First-principles data

When MoWSnSe5S [Cm] is calculated with r2SCAN+D3(BJ), the ΔE_mix vs. Cm SnWMoS6 and Cm SnWMoSe6 is -7.550 meV atom⁻¹.